Formula & Case & Method & Remark & Result \\
\hline
reaction Ir(CH2CHCHCH2)(Cp)* → Ir(Cp)* + CH2CHCHCH2* on Ir(111) precovered with 5.6 NH per nm² & 1.61 nm² cell & harmonic transition-state theory on optB88-vdW//rev-vdW-DF2 & the same calculation in rev-vdW-DF2 missed its lab check on clean surfaces' barriers; the layer rearranges into a lower form than its reference; the layer has a lower arrangement that the search missed; counts from the reactant's rearranged layer; the top may be too high, as its layer is in a higher form than the reactant's; the search may have missed a lower arrangement of the layer; DFT didn't follow the whole path; may be too fast, as any rise to the separated fragments isn't counted & log10 of the forward rate constant in s⁻¹ (200 °C) -10.4; log10 of the forward rate constant in s⁻¹ (300 °C) -6.2; log10 of the forward rate constant in s⁻¹ (400 °C) -3.2 \\
elementary step Rh(C$_2$H$_4$)(acac)* → Rh(C$_2$H$_4$)* + acac* over the Rh(100) slab & acac: acetylacetonate & harmonic transition-state theory on r2SCAN+rVV10//rev-vdW-DF2 & the same calculation in rev-vdW-DF2 missed its lab check on barriers & log10 of the forward rate constant in s⁻¹ (200 °C) 8.4; log10 of the forward rate constant in s⁻¹ (300 °C) 9.2; log10 of the forward rate constant in s⁻¹ (400 °C) 9.8; log10 of the backward rate constant in s⁻¹ (300 °C, per site at unit coverages) 10.6 \\
the reaction MoO2F2* + Zn* → MoO2F* + ZnF* on Mo(110) precovered with 14.3 Zn per nm² & 1.12 nm² cell & harmonic transition-state theory on optB88-vdW//rev-vdW-DF2 & the same calculation in rev-vdW-DF2 missed its lab check on clean surfaces' barriers; the barrier may be too low, as DFT didn't follow the whole path; only an estimate, as no saddle converged; may be too fast, as any rise to the separated fragments isn't counted & log10 of the forward rate constant in s⁻¹ (200 °C, per site at unit coverages) 9.0; log10 of the forward rate constant in s⁻¹ (300 °C, per site at unit coverages) 9.6; log10 of the forward rate constant in s⁻¹ (400 °C, per site at unit coverages) 10.0 \\
on Ru(10$\bar{1}$1), the step BH$_2$OC(CH$_3$)(CHC(CH$_3$)(O))(a) → acac(a) + BH$_2$(a) & acac: acetylacetonate & harmonic transition-state theory on optB88-vdW//rev-vdW-DF2 & the same calculation in rev-vdW-DF2 missed its lab check on barriers; a lower, chelated state may have been missed & log10 of the forward rate constant in s⁻¹ (200 °C) 4.2; log10 of the forward rate constant in s⁻¹ (300 °C) 5.7; log10 of the forward rate constant in s⁻¹ (400 °C) 6.7 \\
reaction Al(hfac)Cl* → AlCl* + hfac* on Al/Cu-terminated η2-CuAl(001) (axes b < c < a) & hfac: hexafluoroacetylacetonate & harmonic transition-state theory on rev-vdW-DF2 & this method missed its lab check on barriers; the saddle has no imaginary mode on a rigid slab; the barrier may be too low, as DFT didn't follow the whole path & log10 of the forward rate constant in s⁻¹ (200 °C) -4.5; log10 of the forward rate constant in s⁻¹ (300 °C) -1.4; log10 of the forward rate constant in s⁻¹ (400 °C) 0.9; log10 of the backward rate constant in s⁻¹ (300 °C, per site at unit coverages) 6.9 \\
CH$_2$N* dissociation to CH$_2$* + N* on the CoSi$_2$(110) surface exposing both Co and Si & - & harmonic transition-state theory on r2SCAN+rVV10//rev-vdW-DF2 & the same calculation in rev-vdW-DF2 missed its lab check on barriers & log10 of the forward rate constant in s⁻¹ (200 °C) 0.8; log10 of the forward rate constant in s⁻¹ (300 °C) 2.9; log10 of the forward rate constant in s⁻¹ (400 °C) 4.4; log10 of the backward rate constant in s⁻¹ (300 °C, per site at unit coverages) -1.0 \\
the reaction AlI3* + CuCl* → AlClI3* + Cu* on Al/Cu-terminated θ-CuAl2(101) & - & harmonic transition-state theory on optB88-vdW//rev-vdW-DF2 & the same calculation in rev-vdW-DF2 missed its lab check on barriers; the path's real top is probably higher; only an estimate, as no saddle converged; further bonds break past the saddle & log10 of the forward rate constant in s⁻¹ (200 °C, per site at unit coverages) 7.0; log10 of the forward rate constant in s⁻¹ (300 °C, per site at unit coverages) 7.9; log10 of the forward rate constant in s⁻¹ (400 °C, per site at unit coverages) 8.4; log10 of the backward rate constant in s⁻¹ (300 °C, per site at unit coverages) 11.9 \\
transfer of one H atom from adsorbed cyclo[C(CH$_2$CH$_3$)CH$_2$CH$_2$CH$_2$CH$_2$] to the surface, giving cyclo[C(CH$_2$CH$_3$)CH$_2$CH$_2$CH$_2$CH]*, on the aluminum-terminated (100) facet of NiAl & - & harmonic transition-state theory on RPBE//rev-vdW-DF2 & - & log10 of the forward rate constant in s⁻¹ (200 °C) 4.1; log10 of the forward rate constant in s⁻¹ (300 °C) 5.8; log10 of the forward rate constant in s⁻¹ (400 °C) 7.0; log10 of the backward rate constant in s⁻¹ (300 °C, per site at unit coverages) 1.4 \\
the reaction Pt(CH3)3(Cp)* + O* → Pt(cyclo[CCHCHCHCH])(CH3)3* + OH* on Pt(111) & - & harmonic transition-state theory on r2SCAN+rVV10//rev-vdW-DF2 & the same calculation in rev-vdW-DF2 missed its lab check on barriers & log10 of the forward rate constant in s⁻¹ (200 °C, per site at unit coverages) 2.4; log10 of the forward rate constant in s⁻¹ (300 °C, per site at unit coverages) 4.3; log10 of the forward rate constant in s⁻¹ (400 °C, per site at unit coverages) 5.6 \\
the reaction Ru(EtCp)2* → Ru(cyclo[C(CHCH3)CHCHCHCH])(EtCp)* + H* on Al-terminated RuAl(100) precovered with 1.9 (EtCp) per nm² & 1.61 nm² cell & harmonic transition-state theory on RPBE//rev-vdW-DF2 & the layer has a lower arrangement that the search missed; the layer rearranges into a higher form than its reference, and a lower one may exist; the search may have missed a lower arrangement of the layer; may be too fast, as any rise to the separated fragments isn't counted; the reactant is unbound in this method, so this means little & log10 of the forward rate constant in s⁻¹ (200 °C) -14.0; log10 of the forward rate constant in s⁻¹ (300 °C) -9.4; log10 of the forward rate constant in s⁻¹ (400 °C) -6.2 \\
Si$_2$H$_6$* → SiH$_3$SiH$_2$* + H* on Ni/Si-terminated NiSi(111) with 1.9 (Cp) per nm² already adsorbed & 1.54 nm² cell & harmonic transition-state theory on RPBE//rev-vdW-DF2 & getting through the layer probably has a higher barrier; the reactant is unbound in this method, so this means little & log10 of the forward rate constant in s⁻¹ (200 °C) 9.8; log10 of the forward rate constant in s⁻¹ (300 °C) 10.1; log10 of the forward rate constant in s⁻¹ (400 °C) 10.2 \\
dissociation of adsorbed Si$_3$H$_8$ into adsorbed SiH$_3$SiHSiH$_3$ and H on the Si-terminated C54-TiSi$_2$(111) surface precovered with 10.3 CH$_3$/nm² & 1.36 nm² cell & harmonic transition-state theory on r2SCAN+rVV10//rev-vdW-DF2 & the same calculation in rev-vdW-DF2 missed its lab check on clean surfaces' barriers; the surface itself rearranges; it may split as it lands; the layer has a lower arrangement that the search missed; the layer rearranges into a lower form than its reference; may include a further rebuilding of the surface; the barrier may be too low, as DFT didn't follow the whole path & log10 of the forward rate constant in s⁻¹ (200 °C) -5.5; log10 of the forward rate constant in s⁻¹ (300 °C) -2.5; log10 of the forward rate constant in s⁻¹ (400 °C) -0.3 \\
the reaction HfBr* + H* → Hf* + HBr* on Hf/N-terminated HfN(100) & - & harmonic transition-state theory on rev-vdW-DF2 & this method missed its lab check on barriers; freeing the products takes more than this barrier; probably too high; only an estimate, as no saddle converged; a reactant or product has no intact minimum & log10 of the forward rate constant in s⁻¹ (200 °C, per site at unit coverages) -19.6; log10 of the forward rate constant in s⁻¹ (300 °C, per site at unit coverages) -13.6; log10 of the forward rate constant in s⁻¹ (400 °C, per site at unit coverages) -9.4 \\